Ba2YZn6 (P6/mmm, hexagonal)
functional: r2SCAN
width of the hyperbolic region: 0.00 eV
interband ε2 averaged over 800–2500 nm: 37

EuCu2 (Imma, orthorhombic)
functional: r2SCAN
width of the hyperbolic region: 0.00 eV
interband ε2 averaged over 800–2500 nm: 39